DFT results

Task: estimate the N12 result for a Zn-for-Au substitution (Zn(Au)) in Sc₃CoAu₂ in P4/mmm, no. 123 (5.56% Zn) (remark: doubtful).
Answer: total magnetic moment per cell 4.043 μ_B

Q: What does GGA-PBEsol give for the (001) facet of Sc₂InN₃ in Cmcm, no. 63 (4.5 Å film)?
A: The ionization energy is 4.18 eV.

Q: What does DFT-LDA give for the neutral O vacancy (V(O)) (site 2 of 2) in As₂OS₂ in P1, no. 1 (30-atom cell, from the pure elements) (remark: doubtful: it includes the strain energy of another functional's geometry)?
A: The E_form is 2.81 eV.

Task: estimate the DFT-LDA result for Mn₂GeBr₆ in C2/m, no. 12.
Answer: maximum atom-resolved spin moment 4.762 μ_B

Q: What does r²SCAN give for LaScPtNiZn₄ in Amm2, no. 38?
A: The DOS within ~0.4 eV of EF is 0.485 states/eV per atom and the mixing energy relative to La₂PtNiZn₄ and Sc₂PtNiZn₄ in the Amm2 structure is 46.30 meV atom⁻¹.

Q: What does rMS-RPBEl give for a Ge-for-B substitution (Ge(B)) (site 1 of 2) in GaB₄P₅ in Imm2, no. 44 (1 in 12) (remark: doubtful: it includes the strain energy of another functional's geometry)?
A: The substitutional energy is 2.17 eV.

Q: What does GGA-PBEsol give for RhMn₃Te₈ in R3̄m, no. 166 (remark: doubtful: it includes the strain energy of another functional's geometry)?
A: The ΔEf is -0.19 eV per atom.

Q: What does v2-sregTM give for the (112̄0) facet of MgCd₂Sn₂Se₅ in R3m, no. 160 (8.1 Å film)?
A: The computed lowest direct band-gap energy E_dir is 0.967 eV.